When TaRhAl2 (P4/mmm) is calculated with PW91, the electronic density of states near the Fermi level (within about 0.2 eV) is 0.535 states/eV per atom, the mean Fermi velocity ⟨vF⟩ is 4.884 10⁵ m/s, the direction-averaged ωp is 5.134 eV, the ωp (basal plane) is 5.604 eV, the intraband plasma energy for polarisation parallel to the c axis is 4.032 eV and the ⟨ρλ⟩ (orientational average) is 11.27 10⁻¹⁶ Ω m².